Computed values

crystal	symmetry	case	method	remark	result
TeSe₃	P4/mmm, no. 123	[001] axis strained uniaxially by +1.6%	DFT (LDA)	doubtful	Fermi-surface average of vF 12.42 10⁵ m/s; energy relative to the unstrained structure 1.676 meV/atom
InSe	P63/mmc	-	DFT-PBEsol	doubtful	Fermi-surface average of vF 6.733 10⁵ m/s